We ran r2SCAN+SOC on MoWTi2Si2Ge6 in C2 and found that its formation energy is -0.20 eV/atom.
When PbIn$_{4}$P$_{4}$Se in R3m, no. 160 is calculated with r2SCAN+rVV10, the cell volume per atom is 27.6 Å^3/atom.
We ran r²SCAN on NiGaO$_{3}$ in P6$_{3}$/mmc, no. 194 (ε$_{biax}$ = +1% in the (11$\bar{2}$0) plane) and found that its cell volume per atom is 9.9 Å^3/atom.
When Ru$_{2}$O$_{3}$ in C2/c, no. 15 (at the lattice parameters of Nb$_{2}$O$_{3}$) is calculated with LDA, the N(E) within ~0.2 eV of E$_{F}$ is 0.701 states/eV per atom.